With HISS, we obtain for AlInLi₂S₂Se₂ (P1) (remark: without LO-TO splitting) a highest-frequency Γ mode without LO–TO splitting of 439 1/cm.

Calculations on Ta2V2C3 (R3m) with optPBE-vdW yield a volume per atom of 11.3 Å3/atom.

Calculations on AgAl5 (P-3m1) with PET-OMat-S (machine-learned potential) yield an elastic stiffness constant C44 of 28.81 GPa, a Poisson's ratio ν_H in the Hill approximation of 0.345, a longitudinal acoustic velocity (polycrystalline average) of 5.248 km/s, a transverse sound velocity v_t of the polycrystalline aggregate of 2.550 km/s and a Debye temperature (elastic) of 334.4 K.

With PBEsol+SOC, we obtain for NiRh₄ (I4/m) an average DOS within approximately ±0.2 eV of the Fermi level of 1.529 states/eV per atom.